NiSi in Pnma, random substitution of silicon by phosphorus, c = 6.2/100 per lattice site, or 12% relative to Si sites only; r2SCAN on PBEsol geometries; rough share of the projected density of states at the Fermi level (on Ni): 80 %; rough share of the projected density of states at the Fermi level (on Si): 16 %; rough share of the projected density of states at the Fermi level (on P): 4 %
anatase cell of 8 TiO2 units with 1 of its titanium atoms replaced by tin, (001) film at +2% biaxial strain, space group P2, the ideal anatase cell's axes a ≤ b; r2SCAN+rVV10 (remark: not checked against measurements; functionals disagree on whether it's polar; includes local shifts around the defects); mean polar displacement of Ti along a: 0.003 Å; mean polar displacement of Ti along b: 0.003 Å; mean polar displacement of Ti along c: 0.000 Å; ionic polarization from formal charges: 0.8 μC/cm²
TiN(111) capped by 1 ML O in the next-layer N positions, with one in three O bearing H, reaction O-H* + MoO2Cl2 → O-MoO2Cl* + HCl, 0.93 nm² periodic slab model; RPBE//r2SCAN+rVV10 (remark: r2SCAN+rVV10 missed its lab check on barriers; crowded by its periodic images; the adsorbed molecule is an ion; the path was followed in a higher electronic state); activation barrier (from the adsorbed state): 0.94 eV
regular O atom near the a-Al2O3/a-InGaZnO4 interface, 5.1 Å into the amorphous Al2O3 from interface 2, total charge +1, reaction: O-H → H on another O, sought towards the channel's middle; HISS (remark: one path at one site in one model; not checked against measurements); forward barrier: 0.19 eV; reverse barrier: 1.20 eV; reaction energy (final less initial state): -1.02 eV
aqueous cleavage of the Si-O bond of Si(OH)3-OAl(OH)3⁻ (a cluster model of a silicate of Al) by HF with H3O⁺, 1 M pre-complexed etchant, +3 explicit H2O, associative route; r2SCAN-D4/SMD//B3LYP-D4 (remark: this method missed its lab check; the metal has fewer neighbors than in many solids, so may react far more easily than its film; the metal may hold too few waters; forms with a further bridge, which can be much lower, were left out); Gibbs energy barrier at 25 °C (largest rise from the reactants or any minimum reached first): 51.9 kJ/mol; log10 of the Eyring rate per bond in s⁻¹ (25 °C, 1 mol/L of preassociated etchant): 3.7
the reaction AlH(N(CH3)2)* → AlH* + N(CH3)2* on Al/Rh-terminated RhAl(110); optB88-vdW//rev-vdW-DF2 (remark: this method puts whole depositions too far uphill); reaction energy (each species adsorbed separately): 0.71 eV
amorphous multicomponent oxide with In, Ga and Zn cations in a mole ratio of 2:1:1, In atom (with a share of the trapped electrons; neighbours O at 2.04, 2.15, 2.28 and 2.29 Å; nearest metal In at 2.78 Å; 2.05 Å from the defect) at an O vacancy holding one H (charge -1; as H on metal; the missing O was bonded to 3 In and 1 Zn; nearest metals In at 2.0 Å, In at 2.1 Å, Zn at 2.3 Å, In at 2.5 Å and Zn at 3.3 Å); r²SCAN (remark: such values missed their lab check, which had only other elements; a learned potential made the glass; it may ionize in a larger cell; metals trap two of the electrons, and in HSE06 such forms are almost never as stable as charge +1; includes a lasting rearrangement of the glass; the sign means little, as η is near 1); quadrupole coupling C_Q of ¹¹⁵In: -298 MHz; field-gradient asymmetry η: 0.98
gaseous V(NH2)4, name: tetraamidovanadium; ωB97X-D3(BJ); zero-point energy: 2.756 eV
a-Ga-Zn-O (cation ratio Ga:Zn = 1:5), O atom (bonded to 4 Zn; 2.80 Å from the defect) at interstitial H (charge -1; as H on metal; nearest metals Zn at 1.6 Å, Zn at 1.8 Å, Zn at 1.9 Å, Zn at 3.3 Å and Zn at 3.4 Å); r²SCAN (remark: such values missed their lab check; a learned potential made the glass; usually not the lowest form at this charge); quadrupole coupling C_Q of ¹⁷O: 4.15 MHz; field-gradient asymmetry η: 0.48
Hf on Zn's site with added H near the interface of amorphous Al2O3 on amorphous InGaZn4O7, 2.3 Å into the amorphous InGaZn4O7 from interface 1; r²SCAN (remark: one site in one model; not checked against measurements); binding energy (positive if bound) relative to interstitial H 6.9 Å into the amorphous InGaZn4O7 (Fermi level at the VBM of amorphous InGaZn4O7): -0.68 eV; binding energy (positive if bound) relative to interstitial H 6.9 Å into the amorphous InGaZn4O7 (Fermi level at mid-gap of amorphous InGaZn4O7): -0.68 eV; binding energy (positive if bound) relative to interstitial H 6.9 Å into the amorphous InGaZn4O7 (Fermi level at the CBM of amorphous InGaZn4O7): -0.68 eV
the second transition state in the aqueous cleavage of the Si-O bond of Si(CH3)2-O in the ring Si(CH3)2O(SiH2O)2 (a cluster model of a low-k organosilicate) by HF, 3 further explicit waters, etchant at 1 mol/L, associative path; at this point: Si-O breaks and 2 H transfers; ωB97M-V/SMD//B3LYP-D4; Si-O Wiberg bond order (bond to the leaving group): 0.39; intrinsic atomic orbital charge on the central Si: 1.68 e; intrinsic atomic orbital charge on the leaving O: -1.01 e
hydroxylated MgO(111), with 13.1 bridging OH per nm², surface O atom (bonded to H and 3 Mg, and to Mo of the adsorbate; 0.1 Å above the adsorbate-free surface's top heavy atom; one of 2 alike) beside the adsorbed product of the step O-H* + MoO2Cl2 → O-MoO2Cl* + HCl, coverage 1.09 per nm²; PBEsol ΔSCF on r2SCAN+rVV10 geometries (remark: its lab check passed, but had no case like this; the product may have lower forms); core-level O 1s binding energy (from the vacuum level of the adsorbate-free surface, calibrated to one measured line): 534.35 eV; core-level O 1s binding-energy shift (relative to the substrate's own line): 1.99 eV
diamond cubic Si, N on a lattice site (NSi); HSE06; distance from the N atom to its nearest neighbour, Si (charge 0): 1.86 Å; displacement of the N atom from the lattice site (charge 0): 0.46 Å; distance from the N atom to its nearest neighbour, Si (charge -1): 1.84 Å; displacement of the N atom from the lattice site (charge -1): 0.57 Å
polar orthorhombic (Pca21) ZrO2 with Ce on 6.25% of the cation sites, (111) film at -1% biaxial strain, one quasi-random Zr30Ce2O64 cell; LDA (remark: not checked against measurements); mean static permittivity (at fixed strain): 25.5; static permittivity normal to the film (at fixed strain): 26.0; mean optical permittivity: 5.66; static permittivity along the long axis a (at fixed strain): 21.7; static permittivity along b (at fixed strain): 27.0; static permittivity along the polar axis c (at fixed strain): 27.6
atomic H adsorbed on amorphous Al2O3 with 7.2 F per nm², θ = 0.90 nm⁻²; r2SCAN+rVV10 (remark: not checked against measurements; one small patch, and a learned potential made the glass; the surface is metastable, as it has a lower form); adsorption energy (negative if bound): -0.88 eV; adsorption energy (against half a free H2 molecule): 1.45 eV
SiH3(NiPr2) adsorbed on bare Cu(111), coverage 1.14 per nm², intact; vdW-DF2 (remark: the same calculation in r2SCAN+rVV10 missed its lab check; at best metastable, as a reacted form is lower in r2SCAN+rVV10); adsorption energy (negative if bound): -0.50 eV